[r2SCAN] O interstitial near the a-Al2O3/β-Ga2O3(-201) interface, 0.7 Å into the β-Ga2O3 from interface 1, bonded to 1 Al + 1 Ga + 1 O at charge +1, bonded to 3 Al at charge -2 (remark: one site in one model; shallow levels aren't counted; the defect moves or rebonds away from this site; its depth differs with its charge): favoured charge state q at E_F = E_VBM of β-Ga2O3 = 1 e, ground-state charge q at the n-type limit (E_F = CBM) of β-Ga2O3 = -2 e
[HISS] near-interfacial V_O center in the SiO2 (amorphous)/β-Ga2O3(-201) stack, 3.8 Å into the β-Ga2O3 from interface 2, at a site bonded to 3 Ga (remark: one site in one model; shallow levels aren't counted): favoured charge state q at E_F = E_VBM of β-Ga2O3 = 2 e, ground-state charge q at the n-type limit (E_F = CBM) of β-Ga2O3 = 0.00 e